Calculated properties

PBE0-D3(BJ)//ωB97X-D3(BJ) predicts that the reaction TaOCl(g) + e⁻ → TaO(g) + Cl⁻(g) (remark: not checked against measurements; a ground state's spin is unsure; lacks the spin-orbit correction) has a 0 K thermochemical limit for the reaction of 1.10 eV.
scalar-relativistic ωB97M-V predicts that a two-atom system of uncharged N and Pb in free space (lowest electronic state found, relative to the separated-atom limit) (remark: not checked against measurements) has an interaction potential at an internuclear distance of 0.2 Å of 9044.8 eV, an interaction potential at an internuclear distance of 0.25 Å of 5635.2 eV, an interaction potential at an internuclear distance of 0.3 Å of 3669.8 eV, an interaction potential at an internuclear distance of 0.35 Å of 2478.6 eV, an interaction potential at an internuclear distance of 0.4 Å of 1739.4 eV and an interaction potential at an internuclear distance of 0.45 Å of 1257.3 eV.
DD-r2SCAN predicts that Mg on Ga's site in wurtzite GaN (P63mc) (in its lowest form at each charge) (remark: unreliable, as a carrier is only weakly bound; not checked against measurements) has a minimum principal component of the elastic dipole tensor for q = 0 (positive = expansive) of 0.5 eV, a median of the three elastic dipole tensor eigenvalues for the defect with charge 0 (positive when the crystal tends to expand) of 4.9 eV and a largest principal value of the elastic dipole tensor in charge state 0 (positive for lattice expansion) of 5.8 eV.
scalar-relativistic CCSD(T) predicts that a two-atom system of uncharged H and La in free space (lowest electronic state found, unrestricted calculation) (remark: less sure, as one determinant describes the pair poorly; unlike r2SCAN's) has a number of spin-up minus spin-down electrons with the atoms 0.125 Å apart of 0.00.
PBE0-D3(BJ)//ωB97X-D3(BJ) predicts that the gas-phase ion-pair formation e⁻ + AlH3(py) → AlH3⁻ + pyridine⁺ + e⁻ (py: pyridine) (remark: not checked against measurements) has a 0 K thermochemical limit for the reaction of 9.74 eV.
harmonic transition-state theory on RPBE//rev-vdW-DF2 gives the elementary step *NO → *N + *O on the Co/Si-terminated (100) surface of CoSi a decadic logarithm of the forward rate coefficient in s⁻¹ at 200 °C of -0.8, a decadic logarithm of the forward rate coefficient in s⁻¹ at 300 °C of 1.4, a decadic logarithm of the forward rate coefficient in s⁻¹ at 400 °C of 2.9 and a log10(k_rev/s⁻¹) at 300 °C, per site at unit coverages of -5.5.
RPBE gives O diffusion along the Σ5(310)[001] STGB in fcc Rh (remark: the same calculation in r2SCAN missed its lab check) a diffusion activation energy along [001], including any defect formation of 0.62 eV, a diffusion activation energy along [1-30], including any defect formation of 0.61 eV, an activation energy difference relative to bulk diffusion, along the easiest direction of -0.72 eV and an activation enthalpy of s·δ·Dgb relative to volume diffusion, lowest-energy direction of -1.99 eV.
HSE06 on r2SCAN geometries predicts that La_i at the Lomer dislocation in Si (Fd-3m, no. 227) (Burgers vector 1/2⟨110⟩, line along ⟨110⟩, glide plane (001), core structure: 5/7 ring, one defect per 15.4 Å of line) (remark: not checked against measurements; the crystal between the cell's cores is strongly sheared) has a charge transition level ε(+1/0) in the bulk, relative to the VBM of 0.67 eV and a charge transition level ε(0/-1) in the bulk, relative to the VBM of 1.00 eV.
HSE06 on r2SCAN+rVV10 geometries gives La-doped wurtzite GaN with La on 16.7% of cation sites ((0001) film, 0% biaxial strain, one Ga40La8N48 SQS, lowest-barrier unconstrained switching path found, 48 f.u.) (remark: not checked against measurements) a polarization reversal barrier of 57.7 meV per formula unit.
transition-state theory on r2SCAN+rVV10 predicts that the reaction SiH4(g) → SiH3* + H* (dissociative adsorption) at two bonded surface atoms (bare Ge and bare Ge) on otherwise H-covered Si(110) (1.25 nm² cell) (remark: this method missed its lab check on barriers) has a log₁₀ of the rate of crossing the barrier from the gas, per free site, in s⁻¹, at p = 1 Torr and T = 400 °C of -0.3, a log₁₀ of the rate of crossing the barrier from the gas, per free site, in s⁻¹, at p = 1 Torr and T = 600 °C of 0.4, a log₁₀ of the rate of crossing the barrier from the gas, per free site, in s⁻¹, at p = 1 Torr and T = 800 °C of 1.0, a log₁₀ of the rate of crossing the barrier from the gas, per free site, in s⁻¹, at p = 1 Torr and T = 1000 °C of 1.3, a log10 k (s⁻¹) for barrier crossing from the adsorbed state, 400 °C of 6.8 and a log10 k (s⁻¹) for barrier crossing from the adsorbed state, 600 °C of 7.9.
r²SCAN gives an O atom (bonded to 4 In; 3.47 Å from the defect) at interstitial H (charge +1; as a hydroxyl; nearest metals Zn at 2.2 Å, Ga at 2.5 Å, In at 2.6 Å, In at 2.9 Å and In at 2.9 Å) in amorphous oxide with a metal composition of In:Ga:Zn = 3:1:2 (remark: not checked against measurements; a learned potential made the glass; without the cell's charged background, about 0.2 eV higher per unit of positive charge; with the core hole its sign may differ) an initial-state ΔBE(O 1s) vs. the O mean in the defect-free film of -0.21 eV and an initial-state O 1s core-level binding energy shift relative to the same atom in the defect-free structure of -0.05 eV.
r2SCAN on r2SCAN+rVV10 geometries predicts that a C atom (bonded to 3 H and C; the higher in binding energy of 2 such; one of 6 alike) of gaseous (tert-butylimido)tris(diethylamido)niobium (Nb(NtBu)(NEt2)3) (isolated gas-phase molecule) has a Bader charge on C in the ground state of 0.08 e, a Bader charge of C with the core hole (hole charge included) of -1.09 e and a range of initial-state C 1s core-level shifts among like atoms (max − min) of 0.22 eV.
ωB97M-V/SMD//B3LYP-D4 predicts that the aqueous cleavage of the Nb-O bond of NbO(OH)2-ONbO(OH)2 (a cluster model of Nb2O5) by F⁻ (3 further explicit waters, etchant at 1 mol/L, a path on which the metal first binds the new group) (remark: this method missed its lab check; the metal has fewer neighbors than in many solids, so may react far more easily than its film; the metal may hold too few waters; ωB97M-V's barriers on metals are below measured ones; forms with a further bridge, which can be much lower, were left out) has a Gibbs energy of activation at 25 °C taken as the largest increase from the reactants or any preceding minimum of 52.3 kJ/mol and a log10 of the reaction rate per bond in 1/s from the Eyring equation at 25 °C with 1 M etchant of 3.6.
rev-vdW-DF2 gives Al(CH3CH(CH2)CH3)Cl adsorbed on Al-terminated θ-CuAl2(001) (remark: this method missed its lab check) a formation energy ΔEf with respect to solid aluminum and gaseous CH4, HCl and H2 of 0.32 eV.
RPBE + dilute-defect thermodynamics with r2SCAN vibrations gives a V_Al center in Al2Ti (Cmmm, no. 65) (4-fold m2m site, setting with a < b) (remark: the same calculation in r2SCAN missed its lab check on diffusion in compounds) a lg cd at thermal equilibrium, 400 °C, stoichiometric material, cd per lattice site of -15.5, a log10 of the equilibrium defect concentration per lattice site at 400 °C with 0.2 at.% excess Al of -17.2 and a log10 of the equilibrium defect concentration per lattice site at 400 °C with 0.2 at.% excess Ti of -13.8.
a collision-limit estimate on CCSD(T)//PBE0-D3(BJ) predicts that the gas-phase reaction RhCp(CO)(PF3) → RhCp(CO) + PF3 (remark: not checked against measurements; a ground state's spin is unsure) has a maximum possible log10 k∞ at 200 °C, k∞ in s⁻¹ of -7.5, a maximum possible log10 k∞ at 300 °C, k∞ in s⁻¹ of -2.8 and a maximum possible log10 k∞ at 400 °C, k∞ in s⁻¹ of 0.4.